Computed values

We ran r2SCAN+rVV10 on TaSeS in R3m, No. 160 and found that its permittivity at 633 nm (ε1) is 9.8 and its permittivity at 633 nm (ε2) is 3.5. When In2Ga2Sn in C2/m is calculated with r²SCAN, the permittivity at 633 nm (ε1) is -34 and the permittivity at 633 nm (ε2) is 35.